DFT results

CCSD(T)//PBE0-D3(BJ) predicts that the gas-phase reaction CdEt → Cd + Et has a bond dissociation enthalpy at 298 K of 20.3 kJ mol⁻¹. PBE0-D3(BJ) predicts that the gas-phase reaction SiF3(NHtBu) → SiF3 + NHtBu (remark: not checked against measurements) has a bond dissociation enthalpy at 298 K of 454.8 kJ mol⁻¹ and a ΔS of reaction at T = 298 K and p = 1 bar of 185 J/(mol K). PBE0-D3(BJ) predicts that the gas-phase reaction WF3 → WF2 + F (remark: spin-orbit coupling is treated only roughly; a ground state's spin is unsure) has a bond dissociation enthalpy at 298 K of 544.1 kJ mol⁻¹ and a ΔS of reaction at T = 298 K and p = 1 bar of 111 J/(mol K). ωB97M(2)//PBE0-D3(BJ) gives the gas-phase reaction GaH2(vinyl) → GaH2 + vinyl (remark: not checked against measurements) a bond dissociation enthalpy at 298 K of 360.9 kJ mol⁻¹. ωB97M(2)//PBE0-D3(BJ) predicts that the gas-phase reaction CoCp(cod) → Co(cod) + Cp (cod: 1,5-cyclooctadiene) (remark: not checked against measurements; far from the other functionals) has a bond dissociation enthalpy at 298 K of 523.1 kJ mol⁻¹. CCSD(T)//PBE0-D3(BJ) gives the gas-phase reaction Ru(CO)4(SMe2) → Ru(CO)3(SMe2) + CO a bond dissociation enthalpy at 298 K of 108.6 kJ mol⁻¹. r2SCAN-D4//PBE0-D3(BJ) predicts that the gas-phase reaction SnCl2(OMe2) → SnCl2 + Me2O (remark: not checked against measurements) has a bond dissociation enthalpy at 298 K of 70.3 kJ mol⁻¹. ωB97M-V//PBE0-D3(BJ) predicts that the gas-phase reaction LaCp2(NHtBu) → LaCp2 + NHtBu (remark: not checked against measurements) has a bond dissociation enthalpy at 298 K of 376.8 kJ mol⁻¹, a G(products) − G(reactants) at 298 K and 1 bar of 326 kJ mol⁻¹, a G(products) − G(reactants) at 500 K and 1 bar of 288 kJ mol⁻¹ and a G(products) − G(reactants) at 700 K and 1 bar of 249 kJ mol⁻¹. PBE0-D3(BJ) predicts that the gas-phase reaction PtF4 → PtF3 + F (remark: not checked against measurements; spin-orbit coupling is treated only roughly) has a bond dissociation enthalpy at 298 K of 287.7 kJ mol⁻¹ and a ΔS of reaction at T = 298 K and p = 1 bar of 151 J/(mol K). PBE0-D3(BJ) gives the gas-phase reaction Ge(NiPr2)4 → Ge(NiPr2)3 + NiPr2 (remark: not checked against measurements) a bond dissociation enthalpy at 298 K of 208.3 kJ mol⁻¹ and a ΔS of reaction at T = 298 K and p = 1 bar of 240 J/(mol K). PBE0-D3(BJ) predicts that the gas-phase reaction BEt2 → BEt + Et (remark: not checked against measurements) has a bond dissociation enthalpy at 298 K of 325.8 kJ mol⁻¹ and a ΔS of reaction at T = 298 K and p = 1 bar of 176 J/(mol K). ωB97M(2)//PBE0-D3(BJ) gives the gas-phase reaction Sc(iPr)3 → Sc(iPr)2 + iPr (remark: not checked against measurements) a bond dissociation enthalpy at 298 K of 268.3 kJ mol⁻¹. ωB97M(2)//PBE0-D3(BJ) predicts that the gas-phase reaction RhCp(CO)(PEt3) → RhCp(PEt3) + CO (remark: not checked against measurements; a ground state's spin is unsure) has a bond dissociation enthalpy at 298 K of 246.7 kJ mol⁻¹. PBE0-D3(BJ) gives the gas-phase reaction InH2(CF3) → InH2 + CF3 (remark: not checked against measurements) a bond dissociation enthalpy at 298 K of 249.3 kJ mol⁻¹ and a ΔS of reaction at T = 298 K and p = 1 bar of 143 J/(mol K). ωB97M(2)//PBE0-D3(BJ) gives the gas-phase reaction HfMe → Hf + Me (remark: not checked against measurements; spin-orbit coupling is treated only roughly) a bond dissociation enthalpy at 298 K of 269.5 kJ mol⁻¹. CCSD(T)//PBE0-D3(BJ) predicts that the gas-phase reaction Zn(acac)2(OH2) → Zn(acac)2 + H2O (acac: acetylacetonato) (remark: not checked against measurements; a ligand is only loosely held) has a bond dissociation enthalpy at 298 K of 23.1 kJ mol⁻¹. CCSD(T)//PBE0-D3(BJ) gives the gas-phase reaction GeCl2(PH3) → GeCl2 + PH3 (remark: not checked against measurements) a bond dissociation enthalpy at 298 K of 33.9 kJ mol⁻¹. ωB97M-V//PBE0-D3(BJ) predicts that the gas-phase reaction MnCp(CO)3 → MnCp(CO)2 + CO (remark: this method missed its lab check; unsure, as CCSD(T) disagrees; a ground state's spin is unsure) has a bond dissociation enthalpy at 298 K of 178.3 kJ mol⁻¹, a G(products) − G(reactants) at 298 K and 1 bar of 128 kJ mol⁻¹, a G(products) − G(reactants) at 500 K and 1 bar of 93 kJ mol⁻¹ and a G(products) − G(reactants) at 700 K and 1 bar of 59 kJ mol⁻¹. CCSD(T)//PBE0-D3(BJ) predicts that the gas-phase reaction GaH2Me → GaH2 + Me (remark: not checked against measurements) has a bond dissociation enthalpy at 298 K of 319.3 kJ mol⁻¹. PBE0-D3(BJ) gives the gas-phase reaction LaI2 → LaI + I (remark: not checked against measurements; a ground state's spin is unsure) a bond dissociation enthalpy at 298 K of 370.1 kJ mol⁻¹ and a ΔS of reaction at T = 298 K and p = 1 bar of 104 J/(mol K). ωB97M(2)//PBE0-D3(BJ) gives the gas-phase reaction ZrMe(OMe)3 → ZrMe(OMe)2 + OMe (remark: not checked against measurements) a bond dissociation enthalpy at 298 K of 493.5 kJ mol⁻¹. ωB97M(2)//PBE0-D3(BJ) predicts that the gas-phase reaction Ga(OtBu)3 → Ga(OtBu)2 + OtBu (remark: not checked against measurements) has a bond dissociation enthalpy at 298 K of 391.6 kJ mol⁻¹. CCSD(T)//PBE0-D3(BJ) predicts that the gas-phase reaction Si(CH2Ph)(NMe2)3 → Si(NMe2)3 + CH2Ph has a bond dissociation enthalpy at 298 K of 338.2 kJ mol⁻¹. ωB97M(2)//PBE0-D3(BJ) predicts that the gas-phase reaction Hf(NHEt)(NMe2)3 → Hf(NMe2)3 + NHEt (remark: not checked against measurements) has a bond dissociation enthalpy at 298 K of 420.0 kJ mol⁻¹. PBE0-D3(BJ) gives the gas-phase reaction GeMe3(hmds) → GeMe3 + hmds (hmds: bis(trimethylsilyl)amido) (remark: not checked against measurements) a bond dissociation enthalpy at 298 K of 366.2 kJ mol⁻¹ and a ΔS of reaction at T = 298 K and p = 1 bar of 226 J/(mol K). ωB97M-V//PBE0-D3(BJ) gives the gas-phase reaction AlMe2(StBu) → AlMe2 + StBu (remark: not checked against measurements) a bond dissociation enthalpy at 298 K of 394.2 kJ mol⁻¹, a G(products) − G(reactants) at 298 K and 1 bar of 343 kJ mol⁻¹, a G(products) − G(reactants) at 500 K and 1 bar of 306 kJ mol⁻¹ and a G(products) − G(reactants) at 700 K and 1 bar of 269 kJ mol⁻¹. ωB97M(2)//PBE0-D3(BJ) gives the gas-phase reaction BMe2(dmp) → BMe2 + dmp (dmp: 3-dimethylaminopropyl) (remark: not checked against measurements) a bond dissociation enthalpy at 298 K of 497.0 kJ mol⁻¹. PBE0-D3(BJ) gives the gas-phase reaction P(OSiMe3)3 → P(OSiMe3)2 + OSiMe3 (remark: not checked against measurements) a bond dissociation enthalpy at 298 K of 437.6 kJ mol⁻¹ and a ΔS of reaction at T = 298 K and p = 1 bar of 214 J/(mol K). ωB97M(2)//PBE0-D3(BJ) gives the gas-phase reaction LaCl3(SMe2) → LaCl3 + Me2S (remark: not checked against measurements) a bond dissociation enthalpy at 298 K of 104.0 kJ mol⁻¹. CCSD(T)//PBE0-D3(BJ) gives the gas-phase reaction YCl2(NHMe) → YCl2 + NHMe (remark: not checked against measurements) a bond dissociation enthalpy at 298 K of 393.2 kJ mol⁻¹. r2SCAN-D4//PBE0-D3(BJ) predicts that the gas-phase reaction ZnHF → ZnF + H has a bond dissociation enthalpy at 298 K of 335.6 kJ mol⁻¹. CCSD(T)//PBE0-D3(BJ) gives the gas-phase reaction TaF4(OtBu) → TaF4 + OtBu (remark: not checked against measurements) a bond dissociation enthalpy at 298 K of 473.3 kJ mol⁻¹.